Calculated properties

rhombohedral HgAsP (R3m) by MACE-MPA-0+D3(BJ) (machine-learned potential) -> shear modulus (VRH average) 10.90 GPa, isotropic Young's modulus in the Voigt–Reuss–Hill (VRH) scheme 28.32 GPa, c11 73.96 GPa, c12 31.99 GPa, c13 7.46 GPa, c33 21.05 GPa
monoclinic SrRh2As2 (P2_1/c) by MACE-MPA-0 (machine-learned potential) -> shear modulus (VRH average) 21.72 GPa, isotropic Young's modulus in the Voigt–Reuss–Hill (VRH) scheme 58.15 GPa, Poisson's ratio (Voigt–Reuss–Hill average) 0.339, longitudinal acoustic velocity (polycrystalline average) 3.533 km s⁻¹, polycrystalline shear wave velocity 1.745 km s⁻¹, θ_D^el 212.6 K
monoclinic Zn6Sb3AsO12 (Pc) by r2SCAN meta-GGA -> shear modulus (VRH average) 17.35 GPa, isotropic Young's modulus in the Voigt–Reuss–Hill (VRH) scheme 43.28 GPa, maximum phonon frequency at Γ (simulation cell) 767.2 cm⁻¹, Zn3As2O6–Zn3Sb2O6 mixing energy (P21/c endmembers as reference) 0.927 meV/atom, Poisson's ratio (Voigt–Reuss–Hill average) 0.247, longitudinal acoustic velocity (polycrystalline average) 3.279 km s⁻¹
tetragonal VWSi4 (P4/mmm) by PET-MAD-S 1.6 (machine-learned potential) -> shear modulus (VRH average) 180.1 GPa, isotropic Young's modulus in the Voigt–Reuss–Hill (VRH) scheme 415.0 GPa, c11 356.4 GPa, c12 141.1 GPa, c13 80.06 GPa, c33 479.1 GPa
monoclinic HgTl2SnI4 (C2/m) by PET-OMat-S (machine-learned potential) -> shear modulus (VRH average) 4.70 GPa, isotropic Young's modulus in the Voigt–Reuss–Hill (VRH) scheme 11.99 GPa, Poisson's ratio (Voigt–Reuss–Hill average) 0.275
hexagonal Zr6CuGaGe (P-6) by PET-OMat-S (machine-learned potential) -> shear modulus (VRH average) 43.63 GPa, isotropic Young's modulus in the Voigt–Reuss–Hill (VRH) scheme 115.0 GPa, maximum phonon frequency at Γ (simulation cell) 223.4 cm⁻¹, Zr6CuGa2–Zr6CuGe2 mixing energy (P-62m endmembers as reference) -3.817 meV/atom, Poisson's ratio (Voigt–Reuss–Hill average) 0.318, longitudinal acoustic velocity (polycrystalline average) 4.874 km s⁻¹
tetragonal Ca4YSe5 (I4/m) by SevenNet-0 (machine-learned potential) -> shear modulus (VRH average) 26.50 GPa, isotropic Young's modulus in the Voigt–Reuss–Hill (VRH) scheme 68.15 GPa, c11 99.70 GPa, c12 32.55 GPa, c13 25.36 GPa, c33 111.5 GPa
tetragonal ordered BeGe0.5Si0.5As2 (I-4) by MACE-MPA-0+D3(BJ) (machine-learned potential) -> shear modulus (VRH average) 43.34 GPa, isotropic Young's modulus in the Voigt–Reuss–Hill (VRH) scheme 111.5 GPa, c11 124.5 GPa, c12 69.01 GPa, c13 69.03 GPa, c33 121.1 GPa